When C11H14N2O4 [P21] is calculated with r2SCAN+rVV10, the elastic constant C44 is 11.0 GPa, the elastic constant C55 is 8.1 GPa, the elastic constant C66 is 5.6 GPa, the elastic constant C15 is 0.5 GPa, the elastic constant C25 is -3.0 GPa and the elastic constant C35 is -3.4 GPa.
We ran r2SCAN meta-GGA on SrCo3Si7 [R-3c, #167] and found that its optical dielectric constant (real part, 633 nm) is 15 and its ε2 at 633 nm is 21.